Formula, Symmetry, System, Method, Remark, Net spin moment of the cell [μB], Largest spin moment on one atom [μB]
magnesium zinc oxide Mg₅ZnO₆, "P4/mmm, no. 123", "Zn-site Ag, sublattice concentration 1/4", HSE06, doubtful, 0.000, 0.000
cesium sodium arsenide Cs₃Na₃As₂, "R-3m, no. 166", "neutral Cs vacancy defect (13-fold site), 32-atom simulation cell", PBEsol, "doubtful: the moment doesn't fit the electron count, so bands are partly filled on this k-mesh", 0.827, 0.125
O₃SeZn, "Pnma, no. 62", "O-site P (1-fold site), x_P = 8.33%", PBEsol, -, 1, 0.374
Cs₅CuO₂Te, "P4/mmm, no. 123", "neutral Cu vacancy defect, 36-atom simulation cell", PBEsol, -, 1, 0.115